Simulation summary

r2SCAN meta-GGA predicts that a neutral interstitial H atom in Hf2ZrInC [P4/mmm, no. 123] (30 atoms per supercell) has a density of states within about 0.4 eV of the Fermi energy of 0.465 states/eV per atom.
HISS predicts that Zr on the Y site (site 1 of 3) in Y7Rh3 [P63mc, no. 186] (substituted fraction x = 1/28) has a density of states within about 0.4 eV of the Fermi energy of 0.872 states/eV per atom.